Calculated properties

Al in Fm-3m, cubic, Nb randomly substituted for Al, concentration of 12.0 per 100 host sites by GGA-PBEsol => minimum Nb–Nb nearest-neighbor distance 2.78 Å, closest Nb···Al contact 2.71 Å, minimum Al–Al nearest-neighbor distance 2.69 Å